Simulation summary

- NbLaBa₂O₆ (space group R3̄, no. 148), Mo incorporated on the Nb sublattice, 1 of 4 replaced: OFR2 (remark: doubtful: it includes the strain energy of another functional's geometry) substitutional energy 3.11 eV
- Al₄CuIr₃La₂ (space group C222, no. 21), neutral native Al interstitial, 30 atoms/cell: HSE06 electronic DOS in a window of about ±0.4 eV centered on the Fermi energy 0.486 states/eV per atom
- SnIr₂Sc₃ (space group P4/mmm, no. 123), neutral Sn antisite on the Ir site, 24-atom supercell, referenced to the pure elements: r²SCAN (remark: doubtful) ΔEf 1.72 eV
- Sc3Zr (space group Pmmn): PBEsol θD^el 350.9 K
- Cu₄NiRh (space group P4/mmm, no. 123): PET-OMat-S (machine-learned potential) V/N 12.1 Å³ per atom
- InAu₂La₃Mg₃ (space group P6̄2m, no. 189), (101̄0) facet, 13.1 Å thick layer: r²SCAN ⟨dNN⟩ 2.949 Å, height difference between the highest and lowest nuclei in the film 12.07 Å, shortest nearest-neighbor distance 2.763 Å
- Cr₅W (space group C2/m, no. 12), (100) facet, 8.6 Å thick layer: HSE12s electron work function 3.68 eV
- RhIrBaO₆ (space group P312, no. 149), neutral F interstitial defect, 27 atoms/cell: vdW-DF-C09 electronic DOS in a window of about ±0.4 eV centered on the Fermi energy 0.586 states/eV per atom
- K2TaNbO6 (space group Cm), Mo substituting for Ta, 1 in 4: r2SCAN+D3(BJ)-ATM (remark: doubtful: the moment doesn't fit the electron count, so bands are partly filled on this k-mesh) net spin magnetisation per cell 0.556 μB, highest spin moment of any atom 0.219 μB
- Al₅Ga₂As₇ (space group Cm, no. 8), neutral native As interstitial, 42-atom supercell, referenced to the pure elements: r²SCAN ΔEf 3.70 eV
- SnAuPt₆ (space group P4/mmm, no. 123), Ga incorporated on the Au sublattice, 1 of 4 replaced: r²SCAN unit-cell edge length a 3.996 Å, c-axis lattice parameter 7.989 Å, avg. dopant–NN distance (12 neighbors) 2.781 Å, change in average atomic volume -0.573 %
- Zn₃Pd₄Sc₂ (space group C2/m, no. 12): PET-OMat-S (machine-learned potential) compression modulus 116 GPa
- CuZrHfSi₄ (space group Cmcm, no. 63), (001) facet, 7.3 Å thick layer: HISS calculated band-gap energy 0.00 eV
- NiTa2O6 (space group P42/mnm), Re substituting for Ni, 1 in 4: r2SCAN+rVV10 net spin magnetisation per cell 7 μB, highest spin moment of any atom 1.671 μB
- Pd3AuSn (space group C2/c), (001) surface, 9.2 Å film: HSE06 calculated band-gap energy 0.00 eV
- MnYSiN (space group P4/nmm, no. 129), (100) facet, 5.4 Å thick layer: r²SCAN (remark: doubtful: it includes the strain energy of another functional's geometry) surface energy per unit area 1.86 J/m^2
- La2Pd2O5 (space group P42/m), (110) surface, 9.4 Å film: HSE06 calculated direct band gap 2.300 eV
- Al₂GaCa (space group Pnma, no. 62): r²SCAN electronic DOS in a window of about ±0.4 eV centered on the Fermi energy 0.300 states/eV per atom
- AcZn2PN4 (space group I-42m), neutral He interstitial, 32-atom cell, from the pure elements: HSE06 (remark: doubtful: it includes the strain energy of another functional's geometry) ΔEf 2.06 eV
- Zr₂Mg, (101̄1)-oriented film, ≈14 Å thick, Mg → Ca substitution at the outermost Mg sites: WC electronic DOS in a window of about ±0.2 eV centered on the Fermi energy 1.088 states/eV per atom
- CaPdRuGe2 (space group I-4m2), Cu substituting for Pd, 1 in 5: HISS electronic DOS in a window of about ±0.4 eV centered on the Fermi energy 0.265 states/eV per atom
- PtRh₂ (space group P3̄m1, no. 164), (0001) facet, 13.2 Å thick layer: HSE06 calculated band-gap energy 0.00 eV
- GaZnRu₂Sc₄ (space group R3̄m, no. 166): r²SCAN ΔEf -0.60 eV/atom
- Si₂GeN₄ (space group P2₁/m, no. 11): HSE06 calculated band-gap energy 5.32 eV
- Zn₄Hg₃Te₇ (space group Cm, no. 8), Ag incorporated on the Zn sublattice (site 1 of 4), 1 of 12 replaced: HSE06 calculated largest gap near EF 0.838 eV, calculated gap between the highest occupied and lowest unoccupied levels 0.000 eV
- CuAgYCa (space group F4̄3m, no. 216): LDA electronic DOS in a window of about ±0.4 eV centered on the Fermi energy 0.711 states/eV per atom
- PbCdSn2Te3Se (space group Pmmm): PET-OMat-S (machine-learned potential) compression modulus 42 GPa
- Si2CN4 (space group Pc), V substituting for Si, 1 in 8: SCAN net spin magnetisation per cell 1 μB, highest spin moment of any atom 0.957 μB
- Mo₂S₂SeTe, Br incorporated on the Se sublattice in a sheet, 1 of 6 replaced: PBEsol (remark: doubtful: the moment doesn't fit the electron count, so bands are partly filled on this k-mesh) net spin magnetisation per cell 0.570 μB, highest spin moment of any atom 0.126 μB
- Y₃LaBa₃O₉ (space group R3, no. 146): SevenNet-l3i5 (machine-learned potential) Hill shear modulus 41.45 GPa, Young's modulus (Voigt–Reuss–Hill average) 109.1 GPa, elastic constant C11 164.1 GPa, elastic constant C12 77.93 GPa, elastic constant C13 53.59 GPa, elastic constant C33 189.4 GPa
- Co (space group P6/mmm, no. 191), (0001) facet, 3.2 Å thick layer: MEAM (force field) surface energy per unit area 1.85 J/m^2; vs experimental value: Co (Fm-3m): mean surface energy 1.95 J/m² (solid at melting point)
- BaCo2Ga3 (space group Cmcm), neutral Ga-on-Co antisite, 24-atom cell, from the pure elements: PBEsol ΔEf 0.24 eV